Computed values

When a (11-26)-oriented surface of rhombohedral Ga2Zn2O5 [R3m] is calculated with DFT (r2SCAN), the surface energy σ is 1.27 J/m2.

We ran r²SCAN+rVV10 on the (151) surface of Sc5Te2 [Cmcm] and found that its surface energy σ is 1.07 J/m2.